Computed values

Within the study of adsorption in BEEF-vdW (on RPBE's structures), MgZnSn(10-12) (P6_3mc) (slab: large) is found to have a BEEF-vdW uncertainty in the adsorption energy of CO of 0.13 eV.
W4B3(001) (Pc) (slab: large) was studied in the study of adsorption in BEEF-vdW (on RPBE's structures), where its BEEF-vdW uncertainty in the adsorption energy of CO equals 0.11 eV.
The (100) surface of HfZr4N (C2/c) was studied in the study of adsorption in BEEF-vdW (on RPBE's structures), where its BEEF-vdW uncertainty in the adsorption energy of CO equals 0.36 eV.
ZrTa2C3(010) (Immm) was studied in the study of adsorption in BEEF-vdW (on RPBE's structures), where its BEEF-vdW uncertainty in the adsorption energy of CO equals 0.13 eV.
Within the study of adsorption in BEEF-vdW (on RPBE's structures), the (10-11) surface of CaRh6Si3As (P-6m2) is found to have a BEEF-vdW uncertainty in the adsorption energy of CO of 0.21 eV.
Ca2Rh3P3(001) (Immm) was studied in the study of adsorption in BEEF-vdW (on RPBE's structures), where its BEEF-vdW uncertainty in the adsorption energy of CO equals 0.18 eV.
ZrPd6Zn(201) (P4/mmm) (slab: large) was studied in the study of adsorption in BEEF-vdW (on RPBE's structures), where its BEEF-vdW uncertainty in the adsorption energy of CO equals 0.21 eV.